r2SCAN+rVV10 predicts that BaPbLu4O8 (space group Amm2) (remark: doubtful: the cell and its end members may not have kept one structure) has a ΔE_mix vs. Cmcm BaLu2O4 and Cmcm PbLu2O4 of 0.273 meV atom⁻¹.